Calculated properties

| Crystal | Symmetry | System | Functional | Quadrupole coupling eQVzz/h of ⁶⁹Ga [MHz] | Net spin on the atom (in its Voronoi cell) [electrons] |
|---|---|---|---|---|---|
| wurtzite gallium mononitride | #186 | fluorine–manganese defect pair (F_{i}–Mn_{Ga}), charge 0, spin 3/2, about Cs symmetry, nucleus: Ga with 4 N at 1.95 to 2.05 Å and 1 F at 2.04 Å, 3.15 Å from the atom with the most spin, mean of 2 alike | PBEsol on HSE06 geometries | 12.6 | 0.009 |